Calculated properties

r2SCAN predicts that LaFeCN (space group P4/nmm) has a density of states within about 0.4 eV of the Fermi level of 0.392 states/eV per atom.
HSE06 predicts that a Ta_Sn (q = 0) center in Ta₂Fe₃Sn (space group P6₃/mmc) (36-atom cell) has a density of states within about 0.4 eV of the Fermi level of 0.597 states/eV per atom, a spin polarisation near the Fermi level of 2.62 %, a net spin moment of the cell of 51.09 μB and a largest spin moment on one atom of 3.066 μB.
PBEsol gives an Au_Pd center (12-fold site) in YPd₅Si (space group P4/mmm) (1 in 20) a density of states within about 0.4 eV of the Fermi level of 0.180 states/eV per atom.
r²SCAN+SOC gives a Vac_N (q = 0) center (next to 5 Hf and 1 Nb) in Hf₄NbN₅ (space group I4/m) (30-atom cell) a density of states within about 0.4 eV of the Fermi level of 0.295 states/eV per atom.